{"formula": "amorphous InGaZnO4 of low density (5.24 g/cm³)", "case": "H atom (neighbours Zn at 1.83 Å (which has 4 O), In at 1.90 Å (5 O); nearest O at 2.44 and 2.60 Å) at interstitial H (charge -1; as H on metal; nearest metals Zn at 1.8 Å, In at 1.9 Å, Zn at 2.7 Å, Ga at 2.7 Å and In at 2.8 Å)", "xc": "LAK on r2SCAN geometries", "remark": "such values missed their lab check, which had only other elements; a learned potential made the glass; usually not the lowest form at this charge; includes a lasting rearrangement of the glass; the sign means little, as η is near 1", "nuclear quadrupole coupling constant C_Q of ²H [MHz]": -0.029, "asymmetry parameter η of the electric field gradient tensor": 0.97}